compound & symmetry & theory & result \\
\hline
GaInRb₂Te₄ & I4̄2m, no. 121 & HSE06 hybrid DFT & computed minimum direct band gap 2.00 eV \\
Cs₃In₂Sb₃ & Cmcm, no. 63 & HSE06 hybrid DFT & computed minimum direct band gap 1.10 eV; computed E_g^SOC 0.82 eV \\
orthorhombic Bi₂O₅Si & Cmc2₁, no. 36 & HSE06 hybrid DFT & computed minimum direct band gap 4.02 eV \\
F₆HgSi & Fm3̄m, no. 225 & HSE06 hybrid DFT & computed minimum direct band gap 5.59 eV; computed E_g^SOC 5.36 eV \\